First-principles data

formula	case	theory	remark	result
clean monoclinic HfO2(001) slab	O atom (in C5HF6O2; bonded to C, and to Hf of the surface) of reacted hexafluoroacetylacetone (enol) (split into C5HF6O2 (on Hf and O) and H (on O)), coverage 0.95 per nm²	r2SCAN ΔSCF on r2SCAN+rVV10 geometries	not checked against measurements; the surface is metastable, as it has a lower form; other products may be lower	core-level O 1s binding-energy shift (relative to O bonded to C in gaseous Hhfac) -1.91 eV; initial-state part of the O 1s shift (relative to O bonded to C in gaseous Hhfac) -0.67 eV; final-state (screening) part of the O 1s shift (relative to O bonded to C in gaseous Hhfac) -1.24 eV
A-lanthanum(III) oxide	O–Ge defect pair (O_i–Ge_La), charge -1, on the O site with 4 La at 2.37 to 2.45 Å, atom: O with 4 La at 2.30 to 2.63 Å and 3 O at 2.84 to 2.87 Å, part of the defect	r2SCAN ΔSCF	such values missed their lab check	core-level O 1s binding-energy shift (relative to the mean over O's sites in the perfect crystal) -0.14 eV; initial-state part of the O 1s shift (relative to the mean over O's sites in the perfect crystal) -0.31 eV; final-state (screening) part of the O 1s shift (relative to the mean over O's sites in the perfect crystal) 0.17 eV